compound; symmetry; system; functional; remark; result
Hf₃Y₄; I4/mmm; -; PET-OMat-S (machine-learned potential); -; "polycrystalline shear modulus in the Voigt-Reuss-Hill approximation 22.08 GPa; VRH-averaged elastic modulus E 57.96 GPa; elastic stiffness coefficient c11 93.08 GPa; elastic stiffness coefficient c12 18.19 GPa; elastic stiffness coefficient c13 42.74 GPa; elastic stiffness coefficient c33 69.88 GPa"
Co2NiPd; P21/m; -; EAM (force field); -; "polycrystalline shear modulus in the Voigt-Reuss-Hill approximation 56.33 GPa; VRH-averaged elastic modulus E 151.7 GPa; VRH Poisson's ratio 0.347; isotropic aggregate V_P 4.997 km/s; transverse wave speed c_T in a polycrystalline solid 2.419 km/s; Debye temperature from elastic constants 351.5 K"
ZnSrBaP₂; Cmc2₁; -; SevenNet-l3i5 (machine-learned potential); -; "polycrystalline shear modulus in the Voigt-Reuss-Hill approximation 19.35 GPa; VRH-averaged elastic modulus E 50.76 GPa; VRH Poisson's ratio 0.311; isotropic aggregate V_P 4.071 km/s; transverse wave speed c_T in a polycrystalline solid 2.131 km/s; Debye temperature from elastic constants 235.2 K"
Ca2SiSe4; Cmmm; -; DFT-PBEsol; -; "polycrystalline shear modulus in the Voigt-Reuss-Hill approximation 26.12 GPa; VRH-averaged elastic modulus E 65.16 GPa; VRH Poisson's ratio 0.247; isotropic aggregate V_P 4.533 km/s; transverse wave speed c_T in a polycrystalline solid 2.626 km/s; Debye temperature from elastic constants 290.8 K"
ordered Si₀.₁₂₅Ge₀.₈₇₅P₂; R-3; -; PET-OMat-S (machine-learned potential); -; "polycrystalline shear modulus in the Voigt-Reuss-Hill approximation 49.63 GPa; VRH-averaged elastic modulus E 118.4 GPa; elastic stiffness coefficient c11 131.3 GPa; elastic stiffness coefficient c12 32.23 GPa; elastic stiffness coefficient c13 28.94 GPa; elastic stiffness coefficient c33 134.4 GPa"
CuGaClBr3; P1; -; DFT (r2SCAN); -; "polycrystalline shear modulus in the Voigt-Reuss-Hill approximation 6.82 GPa; VRH-averaged elastic modulus E 16.67 GPa; VRH Poisson's ratio 0.222; isotropic aggregate V_P 2.202 km/s; transverse wave speed c_T in a polycrystalline solid 1.317 km/s"
Ag6Pd; R-3; -; GFN1-xTB (tight binding); -; "polycrystalline shear modulus in the Voigt-Reuss-Hill approximation 26.52 GPa; VRH-averaged elastic modulus E 73.97 GPa; elastic stiffness coefficient c11 157.9 GPa; elastic stiffness coefficient c12 99.40 GPa; elastic stiffness coefficient c13 93.50 GPa; elastic stiffness coefficient c33 163.8 GPa"
SnAlNi; F-43m; with the lattice vectors of NiAlGe; DFT (r2SCAN); doubtful: differences from other cells or methods may come from unequal k-meshes, smearings or other settings; "polycrystalline shear modulus in the Voigt-Reuss-Hill approximation 68.57 GPa; VRH-averaged elastic modulus E 187.3 GPa; elastic stiffness coefficient c11 336.6 GPa; elastic stiffness coefficient c12 180.5 GPa; elastic stiffness coefficient c44 62.87 GPa"
ordered SnAs₀.₇₅P₀.₂₅; Pm-3m; -; PET-OMat-S (machine-learned potential); -; "polycrystalline shear modulus in the Voigt-Reuss-Hill approximation 38.94 GPa; VRH-averaged elastic modulus E 97.90 GPa; elastic stiffness coefficient c11 161.8 GPa; elastic stiffness coefficient c12 19.89 GPa; elastic stiffness coefficient c44 25.45 GPa; VRH Poisson's ratio 0.257"
MgIn₂Se₄ (magnesium indium selenide); P-42m; -; PET-OMat-S (machine-learned potential); -; "polycrystalline shear modulus in the Voigt-Reuss-Hill approximation 14.51 GPa; VRH-averaged elastic modulus E 37.26 GPa; elastic stiffness coefficient c11 41.88 GPa; elastic stiffness coefficient c12 27.45 GPa; elastic stiffness coefficient c13 21.03 GPa; elastic stiffness coefficient c33 37.36 GPa"
Sn₂TiO₆; P-31m; -; MACE-MPA-0 (machine-learned potential); -; "polycrystalline shear modulus in the Voigt-Reuss-Hill approximation 92.40 GPa; VRH-averaged elastic modulus E 234.8 GPa; elastic stiffness coefficient c11 296.8 GPa; elastic stiffness coefficient c12 130.3 GPa; elastic stiffness coefficient c13 115.3 GPa; elastic stiffness coefficient c33 234.1 GPa"
ZnSiSb₂; Pna2₁; -; PET-OMAD-S (machine-learned potential); -; "polycrystalline shear modulus in the Voigt-Reuss-Hill approximation 29.29 GPa; VRH-averaged elastic modulus E 74.46 GPa; VRH Poisson's ratio 0.271; isotropic aggregate V_P 4.246 km/s; transverse wave speed c_T in a polycrystalline solid 2.379 km/s; Debye temperature from elastic constants 262.6 K"